{"compound": "Ru", "space_group": "P63/mmc, No. 194", "system": "ordered Hf-for-Ru substitution (1 per 16 Ru sites), neutral Ru15Hf cell of symmetry P-6m2, in tension along [0001], other stresses relaxed", "method": "RPBE", "remark": "not checked against measurements; earlier instabilities weren't tested; the pure host has one before its peak", "ideal tensile strength σ_ideal at the first Cauchy stress maximum [GPa]": 30.5, "critical engineering strain εc at peak tensile stress [%]": 12.5, "ideal tensile strength change (σ_alloy − σ_host)/σ_host [%]": -23.4}